formula  space group  case  theory  work function Φ [eV]
Hf5N4  I4/m, #87  (1 0 0) surface plane, 14.2 Å film  HSE12  2.72